First-principles data

monoclinic MgNb₂N₄ in Cc, compare: mixture
functional: LDA against the same mixture
ΔE_LDA vs. competing-phase mixture: 18 meV atom⁻¹

monoclinic CsRbAu₂ in C2/c, compare: mixture
functional: LDA against the same mixture
ΔE_LDA vs. competing-phase mixture: 27 meV atom⁻¹

YPt2Pb in P63/mmc, compare: mixture
functional: LDA against the same mixture
ΔE_LDA vs. competing-phase mixture: 57 meV atom⁻¹

rhombohedral W₂Te₃Se in R3m, compare: mixture
functional: LDA against the same mixture
ΔE_LDA vs. competing-phase mixture: 27 meV atom⁻¹

rhombohedral Li₄Pt₃O₈ in R3̄m, compare: mixture
functional: LDA against the same mixture
ΔE_LDA vs. competing-phase mixture: 41 meV atom⁻¹

rhombohedral ZnPdF₆ in R3̄, compare: mixture
functional: LDA against the same mixture
ΔE_LDA vs. competing-phase mixture: -79 meV atom⁻¹

La2Be2TiO7 in P-421m, compare: mixture
functional: LDA against the same mixture
ΔE_LDA vs. competing-phase mixture: 37 meV atom⁻¹

monoclinic CsTcH₈ in Cc, compare: mixture
functional: LDA against the same mixture
ΔE_LDA vs. competing-phase mixture: -19 meV atom⁻¹

tetragonal Pt₂GaI₇ in I4₁, compare: mixture
functional: LDA against the same mixture
ΔE_LDA vs. competing-phase mixture: 100 meV atom⁻¹

orthorhombic WMoTe₄ in Pmma, compare: mixture
functional: LDA against the same mixture
ΔE_LDA vs. competing-phase mixture: 6 meV atom⁻¹

monoclinic CuNiO(PO₄) in C2/m, compare: mixture
functional: LDA against the same mixture
ΔE_LDA vs. competing-phase mixture: 16 meV atom⁻¹

monoclinic Sc₃CNF₂ in P2₁/m, compare: mixture
functional: LDA against the same mixture
ΔE_LDA vs. competing-phase mixture: 27 meV atom⁻¹

rhombohedral Sr₂Ac₆O₁₁ in R3̄m, compare: mixture
functional: LDA against the same mixture
ΔE_LDA vs. competing-phase mixture: 45 meV atom⁻¹

ReTcB4 in Pmmn, compare: mixture
functional: LDA against the same mixture
ΔE_LDA vs. competing-phase mixture: -3 meV atom⁻¹

orthorhombic LaPt₂Si in Cmcm, compare: mixture
functional: LDA against the same mixture
ΔE_LDA vs. competing-phase mixture: -35 meV atom⁻¹

triclinic Li₂CuRe₃O₁₂ in P1̄, compare: mixture
functional: LDA against the same mixture
ΔE_LDA vs. competing-phase mixture: 84 meV atom⁻¹

tetragonal LaIrSi₃ in I4mm, compare: mixture
functional: LDA against the same mixture
ΔE_LDA vs. competing-phase mixture: -88 meV atom⁻¹

tetragonal KRh₄Zn₂P₂ in P4/mmm, compare: mixture
functional: LDA against the same mixture
ΔE_LDA vs. competing-phase mixture: 55 meV atom⁻¹

hexagonal BaBeSi in P6₃/mmc, compare: mixture
functional: LDA against the same mixture
ΔE_LDA vs. competing-phase mixture: 152 meV atom⁻¹

trigonal KLi(ClO₄)₂ in P3̄, compare: mixture
functional: LDA against the same mixture
ΔE_LDA vs. competing-phase mixture: -91 meV atom⁻¹

PtBrCl in P-1, compare: mixture
functional: LDA against the same mixture
ΔE_LDA vs. competing-phase mixture: 57 meV atom⁻¹

monoclinic Zn₂Si₂BN₅ in P2₁, compare: mixture
functional: LDA against the same mixture
ΔE_LDA vs. competing-phase mixture: 109 meV atom⁻¹

trigonal Ba₂Fe(CN)₆ in P3̄, compare: mixture
functional: LDA against the same mixture
ΔE_LDA vs. competing-phase mixture: 167 meV atom⁻¹

orthorhombic VCo₅Pt₂ in Amm2, compare: mixture
functional: LDA against the same mixture
ΔE_LDA vs. competing-phase mixture: 16 meV atom⁻¹

CsCu3Se2 in P-3m1, compare: mixture
functional: LDA against the same mixture
ΔE_LDA vs. competing-phase mixture: 110 meV atom⁻¹

orthorhombic WMoO₆ in Pmc2₁, compare: mixture
functional: LDA against the same mixture
ΔE_LDA vs. competing-phase mixture: 72 meV atom⁻¹

hexagonal KNiBr₃ in P6₃/mmc, compare: mixture
functional: LDA against the same mixture
ΔE_LDA vs. competing-phase mixture: 23 meV atom⁻¹

hexagonal KGe₃NbO₉ in P6̄c2, compare: mixture
functional: LDA against the same mixture
ΔE_LDA vs. competing-phase mixture: 88 meV atom⁻¹

PbMo6S8 in R-3, compare: mixture
functional: LDA against the same mixture
ΔE_LDA vs. competing-phase mixture: 16 meV atom⁻¹

K2PtCl6-type potassium hexahydridosilicate, compare: mixture
functional: LDA against the same mixture
ΔE_LDA vs. competing-phase mixture: -111 meV atom⁻¹

cubic LiTl₂GaF₆ in Fm3̄m, compare: mixture
functional: LDA against the same mixture
ΔE_LDA vs. competing-phase mixture: -9 meV atom⁻¹